DFT results

With rev-vdW-DF2, we obtain for H₂O(ads) → OH(ads) + H(ads) on Ru(0001) at an O precoverage of 7.9 nm⁻² (in-plane cell area 1.02 nm²) a stretched O-H bond length in the TS geometry (bond breaking) of 1.54 Å, a TS imaginary mode frequency with a frozen slab (absolute value) of 888 1/cm, a net QTAIM charge on the adsorbate in the transition state of -0.31 e and a zero-point energy correction to the forward activation energy of -0.22 eV.